Formula; Case; Functional; Remark; Lowest-formation-energy charge state across the whole amorphous InGa3Zn2O8 band gap [e]
Ga-site Sn near the a-Al2O3/a-InGa3Zn2O8 interface; 2.2 Å into the amorphous InGa3Zn2O8 from interface 1, at a site bonded to 4 O; r2SCAN; "one site in one model; shallow levels aren't counted"; 1